Calculated properties

SnRb₂O₃ in Cmcm / HSE06+D3 / volume: 18 Å³ per atom
B20 AlPd / DFT (LDA) / volume: 14 Å³ per atom
GaCd₂CuTe₄ in I-42m / HSEsol / volume: 30 Å³ per atom
Pt8H in F-43m, no spin / DFT-r2SCAN / volume: 14 Å³ per atom